Simulation summary

Formula  Symmetry  Case  Method  Remark  Result
strontium chromate  I4₁/a  Cr-site vacancy, in the growth that favours it most  r2SCAN with HSE06 band edges  -  defect formation energy ΔH_D,q (q = -3, E_F = E_V) 16.67 eV; defect formation energy ΔH_D,q (q = -4, E_F = E_V) 20.76 eV
Zr₃Sn₂Se₈  C2/m  Zr self-interstitial, in the growth that favours it most  r2SCAN+rVV10 with HSE06 band edges  further charges may be stable  defect formation energy ΔH_D,q (q = +4, E_F = E_V) -2.04 eV; defect formation energy ΔH_D,q (q = +3, E_F = E_V) -1.17 eV; defect formation energy ΔH_D,q (q = +2, E_F = E_V) -0.29 eV; defect formation energy ΔH_D,q (q = +1, E_F = E_V) 0.60 eV; defect formation energy ΔH_D,q (q = 0, E_F = E_V) 1.49 eV